First-principles data

DFT-r2SCAN gives pyrochlore Nd2Ir2O7 (remark: 4f moments left out) a net moment per magnetic atom with spins free to turn of 1.00 μB and a magnetisation with spins free to turn of 0.17 T.